1. Fe₃Pt₄Ni₂(100) surface in C2/m, #12, 11.8 Å thin film: r²SCAN+rVV10 net spin moment 1.4 Bohr magnetons per atom
2. WVO4 in Pmn21, (010) surface, 9.4 Å film: MVS (remark: doubtful: the k-mesh, or the interpolation on it, may be too coarse) net spin moment 0.2 Bohr magnetons per atom